Calculated properties

a-InGaZnO4, O atom (bonded to 2 Ga and 1 Zn; 3.20 Å from the defect) at interstitial H (charge -1; as a hydroxyl; nearest metals Zn at 2.5 Å, Zn at 2.5 Å, Ga at 2.7 Å, In at 2.9 Å and Ga at 3.0 Å) by r²SCAN (remark: not checked against measurements; a learned potential made the glass; it may ionize in a larger cell; metals trap two of the electrons, and in HSE06 such forms are almost never as stable as charge +1; without the cell's charged background, about 0.2 eV higher per unit of positive charge; with the core hole its sign may differ) -> ΔEB(O 1s, initial state) with respect to the pristine-film O average -0.54 eV, O 1s BE shift (initial state only, same atom, defective minus pristine) -0.11 eV